α-quartz SiO2 (space group P3221), Mg on Si's site next to interstitial Li, charge +1, spin 1, about C2 symmetry, nucleus: O with 2 Si at 1.59 to 1.64 Å, 2.52 Å from the atom with the most spin, mean of 2 alike by HSE06 (remark: the ground state is unsure) -> net p spin on the atom (in its PAW sphere) 0.047 electrons
alpha-Al2O3 (space group R-3c), Mg on Al's site next to N on O's site, charge +1, spin 1/2, about C1 symmetry, nucleus: O with 4 Al at 1.84 to 2.01 Å, 2.59 Å from the atom with the most spin by HSE06 -> net p spin on the atom (in its PAW sphere) 0.032 electrons
hafnium zirconate (space group Pc, monoclinic), N–W complex (N_{O}–W_{Hf}), polar orthorhombic phase, Hf and Zr in alternate (001) planes, charge -1, spin 1, on the O site with 2 Hf and 2 Zr at a mean 2.19 Å, about C1 symmetry, nucleus: O with 1 W at 2.06 Å, 1 Hf at 2.13 Å and 1 Zr at 2.14 Å, 2.06 Å from the atom with the most spin by HSE06 -> net p spin on the atom (in its PAW sphere) 0.012 electrons
wurtzite aluminium nitride, B–Ga complex (B_{Al}–Ga_{Al}), charge +1, spin 1/2, about C1 symmetry, nucleus: N with 3 Al at 1.88 to 1.90 Å, with the most spin by HSE06 -> net p spin on the atom (in its PAW sphere) 0.512 electrons
rutile SnO2 (space group P42/mnm), In on Sn's site next to In on Sn's site, charge +1, spin 3/2, about C1 symmetry, nucleus: O with 1 Sn at 2.13 Å and 2 In at 2.22 to 2.29 Å, with the most spin by HSE06 (remark: a lower, rearranged state exists; a state with opposed spins is lower; the ground state is unsure) -> net p spin on the atom (in its PAW sphere) 0.731 electrons
rutile TiO2 (space group P42/mnm), Ag on Ti's site, charge -2, spin 1/2, about C2h symmetry, nucleus: O with 2 Ti at 1.87 to 1.92 Å and 1 Ag at 2.10 Å, 2.1 Å from the atom with the most spin, mean of 2 alike by HSE06 -> net p spin on the atom (in its PAW sphere) 0.113 electrons
monoclinic zirconium oxide, Nb–O complex (Nb_{Zr}–O_{i}), charge 0, spin 1/2, about C1 symmetry, nucleus: O with 2 O at 2.03 to 2.31 Å and 3 Zr at 2.12 to 2.36 Å, part of the defect and with the most spin by HSE06 (remark: this charge is never the stable one) -> net p spin on the atom (in its PAW sphere) 0.505 electrons
β-gallia, Al–Li complex (Al_{Ga}–Li_{Ga}), charge 0, spin 1, on the Ga site with 4 O at a mean 1.84 Å and the Ga site with 6 O at a mean 2.00 Å, about C1 symmetry, nucleus: O with 3 Ga at 1.85 to 1.99 Å, 3.94 Å from the atom with the most spin by HSE06 -> net p spin on the atom (in its PAW sphere) 0.111 electrons
monoclinic hafnium dioxide (space group P21/c, monoclinic), N–Nb complex (N_{O}–Nb_{Hf}), charge +1, spin 1/2, on the O site with 3 Hf at a mean 2.08 Å, about C1 symmetry, nucleus: N with 1 Nb at 2.01 Å and 2 Hf at 2.17 to 2.23 Å, part of the defect and with the most spin by HSE06 (remark: this charge is never the stable one) -> net p spin on the atom (in its PAW sphere) 0.516 electrons
hexagonal boron nitride, C–vacancy complex (C_{B}–V_{B}), at the measured lattice, charge -1, spin 1/2, about Cs symmetry, nucleus: N with 3 B at 1.44 to 1.50 Å, 2.47 Å from the atom with the most spin by HSE06 -> net p spin on the atom (in its PAW sphere) 0.015 electrons
hexagonal lanthanum(III) oxide, Hf–vacancy complex (Hf_{La}–V_{O}), charge -2, spin 3/2, on the O site with 4 La at a mean 2.39 Å, about C3v symmetry, nucleus: O with 4 La at 2.35 to 2.48 Å, 5.89 Å from the atom with the most spin by HSE06 (remark: the ground state is unsure) -> net p spin on the atom (in its PAW sphere) 0.003 electrons
beta-Si3N4 (space group P63/m), Ge on Si's site next to Si on N's site, charge +2, spin 1/2, on the N site with 3 Si at a mean 1.74 Å, about Cs symmetry, nucleus: N with 3 Si at 1.73 to 1.74 Å, 3.32 Å from the atom with the most spin, mean of 2 alike by HSE06 -> net p spin on the atom (in its PAW sphere) 0.019 electrons